Simulation summary

Formula & Space group & Case & Functional & Remark & Result \\
\hline
a single V adatom on Au(100) & - & - & transition-state theory on RPBE with r²SCAN+rVV10's prefactor & the same calculation in r2SCAN+rVV10 missed its lab check on barriers; the prefactor is assumed, and may be tenfold off & rate per path of exchange with a surface atom (25 °C) 1.7e+11 s⁻¹ \\
clausthalite (PbSe) & - & ruthenium in an interstitial position ($\mathrm{Ru_{i}}$) & DFT-HSE06 & - & distance from the Ru atom to its nearest neighbour, Se (charge +3) 2.49 Å; distance from the Ru atom to its nearest neighbour, Se (charge +2) 2.52 Å; distance from the Ru atom to its nearest neighbour, Se (charge +1) 2.57 Å; distance from the Ru atom to its nearest neighbour, Se (charge 0) 2.46 Å \\
reaction Rh(MeCp)(chd)* → Rh(chd)* + (MeCp)* on Rh(111) precovered with 7.6 O per nm² & - & 1.57 nm² cell, chd: 1,3-cyclohexadiene & RPBE//rev-vdW-DF2 & the layer has a lower arrangement that the search missed; the search may have missed a lower arrangement of the layer; any barrier to entering the layer is left out & energy of the transition state relative to the gas-phase reactant 1.89 eV \\
ordered Hf$_{0.5}$Zr$_{0.5}$O$_{2}$ & Pc, monoclinic & hafnium monovacancy (VHf), total magnetic moment 0 μB for q = 0 and 1 μB for q = -1 & HISS & the same atoms are lower as another defect; a lower electronic state was found; one vibration describes it poorly; such values missed their lab check & Huang Rhys factor (charge 0, from the geometry of charge -1) 32; effective phonon energy (charge 0, along the 0/-1 configuration coordinate) 96 meV; Huang Rhys factor (charge -1, from the geometry of charge 0) 120; effective phonon energy (charge -1, along the 0/-1 configuration coordinate) 34 meV \\
bare GaP(110) surface & - & reaction Te (adatom) + P (top layer) → Te (top layer) + P (adatom) (an adatom's exchange into the top layer), 1.25 nm² surface cell & transition-state theory on r²SCAN+rVV10 & not checked against measurements & log10 of the rate constant of crossing the barrier in s⁻¹ (400 °C) 4.9; log10 of the rate constant of crossing the barrier in s⁻¹ (550 °C) 6.4; log10 of the rate constant of crossing the barrier in s⁻¹ (700 °C) 7.4 \\
Nb$_{4}$N$_{3}$ & I4/mmm, tetragonal & vacancy-mediated magnesium diffusion, Nb-site substitutional–vacancy pair, vacancy also on the Nb site & RPBE on r²SCAN geometries & the same calculation in r2SCAN missed its lab check & activation energy of diffusion at a fixed vacancy concentration 3.28 eV \\
cassiterite (SnO$_{2}$) & - & aluminum-nitrogen pair (AlSn–NO), charge +4, C1 symmetry, local vibrational mode: the 3rd highest of 6 found about its light atoms, mainly a stretch of O-Al & DFT-r2SCAN & its lab check passed, but had no case like this; the defect has a further local mode, which wasn't calculated & isotope shift of the harmonic wavenumber (¹⁸O in place of ¹⁶O at an O 1.72 Å from the defect's Al) -25.6 cm-1 \\
a single In adatom at a B step (with a triangular microfacet) of Pt(111) & - & - & transition-state theory on RPBE with PBEsol's prefactor & the same calculation in r2SCAN+rVV10 missed its lab check on barriers; the program warned about an electronic state & rate per path of descending the step by a hop (25 °C) 1.1e+09 s⁻¹; rate per path of descending the step by a hop (100 °C) 4.3e+09 s⁻¹; rate per path of descending the step by a hop (250 °C) 2.1e+10 s⁻¹; rate per path of descending the step by a hop (400 °C) 5.1e+10 s⁻¹ \\
silicon-doped cubic BN (space group F-43m), 6.25% N-site substitution, 5.3×10²¹ cm⁻³ & - & neutral dopants in a periodic supercell, lattice constants fixed at the undoped r2SCAN values, -43m site symmetry, without SOC & HSE06 on r²SCAN geometries & not checked against measurements; another form is close in energy, and other methods may prefer it; its carriers are neither clearly free nor bound; the valence band edge is ill-defined & computed mean energy of the second-lowest minority-spin impurity band in the gap (above the valence band edge) 2.32 eV; computed bottom of the second-lowest minority-spin impurity band in the gap (above the valence band edge) 1.94 eV; computed top of the second-lowest minority-spin impurity band in the gap (above the valence band edge) 2.67 eV; filling of the second-lowest minority-spin impurity band in the gap 22 %; share on Si of the second-lowest minority-spin impurity band in the gap 26 %; share on Si's neighbors of the second-lowest minority-spin impurity band in the gap 31 % \\
the reaction H2* → 2 H* on Mo(321) precovered with 3.0 (CH3)3CN per nm² & - & 1.67 nm² cell & optB88-vdW//rev-vdW-DF2 & not checked against measurements; the layer rearranges into a higher form than its reference, and a lower one may exist; an adsorbed state may be short-lived; it may split as it lands; the layer has a lower arrangement that the search missed; the search may have missed a lower arrangement of the layer & reaction energy (each species adsorbed separately) -1.52 eV \\
layered hexagonal (held flat) ZnO with Ga on 12.5% of the cation sites and compensating vacancies on 6.25% of the cation sites & - & stress-free, one quasi-random Zn39Ga6O48 cell & r²SCAN+rVV10 & - & mean Bader charge of Zn 1.31 e; mean Bader charge of Ga 1.95 e; mean Bader charge of O -1.31 e \\
α-cristobalite SiO2(101) with 4.9 Si-CH3 per nm² & - & etch step (*O)3Si(CH3) + HF(g) → (*O)2SiF(CH3) + *OH (HF breaking the Si-O back bond), 1.63 nm² cell & r²SCAN+rVV10 & - & length of the new Si-F bond in the product 1.62 Å; length of the new O-H bond in the product 0.96 Å \\